Simulation summary

Crystal; Symmetry; Method; γ [mJ/(mol K²)]
SrAu2GaSi; P4/nmm; PBEsol with the coupling to phonons; 7.80
KHg2; Imma; PBEsol with the coupling to phonons; 7.25
Sc2TlC; R3m; PBEsol with the coupling to phonons; 8.57
LaScCo4B4; P4/mmm; PBEsol with the coupling to phonons; 9.22
Mg3Ga; Pm-3m; PBEsol with the coupling to phonons; 5.54
pyrite-type copper ditelluride; -; PBEsol with the coupling to phonons; 5.81
KRh6Sb4; P-6m2; PBEsol with the coupling to phonons; 21.66
Zr2CuSb3; P-4m2; PBEsol with the coupling to phonons; 11.86
HfAu4; I4/m; PBEsol with the coupling to phonons; 3.34
PtCuBe4; F-43m; PBEsol with the coupling to phonons; 4.25
HfZr2Zn; P4/mmm; PBEsol with the coupling to phonons; 18.71
ReZn6; Fm-3m; PBEsol with the coupling to phonons; 3.02
Nb2CN; R-3m; PBEsol with the coupling to phonons; 4.99
Rh3Sn; Pm-3m; PBEsol with the coupling to phonons; 16.93
TiTa2W; F-43m; PBEsol with the coupling to phonons; 28.42
Sc2TcAl; Fm-3m; PBEsol with the coupling to phonons; 6.69
LiHg3; P63/mmc; PBEsol with the coupling to phonons; 4.56
Ir2BeSi; Fm-3m; PBEsol with the coupling to phonons; 3.11
Li2BeGe; P63/mmc; PBEsol with the coupling to phonons; 1.11
MgNb2MoH4; P4/mmm; PBEsol with the coupling to phonons; 9.47
Na2AgPb; F-43m; PBEsol with the coupling to phonons; 4.88
Hf2Zr3S3; P-6m2; PBEsol with the coupling to phonons; 14.47
BaPtCd2; Cmcm; PBEsol with the coupling to phonons; 6.97
YSbTe; P4/nmm; PBEsol with the coupling to phonons; 3.46